At the transition-state theory on HSE06-D3(BJ)//r2SCAN+rVV10 level, the etch step (*Si)GeH2(OH) + HF(g) → *SiH + GeH2F(OH)(g) (HF breaking the last Ge-Si back bond) on Si(111), with one H on each top Si atom (1.15 nm² cell) (remark: r2SCAN+rVV10 missed its lab check on barriers) shows a log10 of the rate of passing over the activation barrier in s⁻¹ per available site, gas reactant at 1 Torr, 25 °C of -23.1, a log10 of the rate of passing over the activation barrier in s⁻¹ per available site, gas reactant at 1 Torr, 250 °C of -12.1, a log10 of the rate of passing over the activation barrier in s⁻¹ per available site, gas reactant at 1 Torr, 600 °C of -6.1, a log10 of the first-order rate constant in s⁻¹ for reaction of the adsorbed reactant at 25 °C of -21.1, a log10 of the first-order rate constant in s⁻¹ for reaction of the adsorbed reactant at 250 °C of -6.7 and a log10 of the first-order rate constant in s⁻¹ for reaction of the adsorbed reactant at 600 °C of 1.0.

At the transition-state theory on HSE06-D3(BJ)//r2SCAN+rVV10 with a ωB97M-V cluster correction level, the reaction O-MoCl4* + GeH4 → O-MoHCl3* + GeH3Cl (ligand swap with a co-reactant; following O-H* + MoCl5 → O-MoCl4* + HCl; the grafted Mo is bonded to one O of the surface) on α-cristobalite SiO₂(101) with 4.9 Q3 silanols (single Si-OH) per nm² (1.63 nm² slab cell) (remark: not checked against measurements) shows a log10 of the gas-surface reaction rate in s⁻¹ per free site at a reactant gas pressure of 1 Torr and 100 °C of -6.7, a log10 of the gas-surface reaction rate in s⁻¹ per free site at a reactant gas pressure of 1 Torr and 200 °C of -4.8, a log10 of the gas-surface reaction rate in s⁻¹ per free site at a reactant gas pressure of 1 Torr and 300 °C of -3.6, a log10 of the gas-surface reaction rate in s⁻¹ per free site at a reactant gas pressure of 1 Torr and 400 °C of -2.7, a log₁₀ of the first-order rate constant for reaction from the adsorbed state, in s⁻¹, at 100 °C of 1.6 and a log₁₀ of the first-order rate constant for reaction from the adsorbed state, in s⁻¹, at 200 °C of 3.8.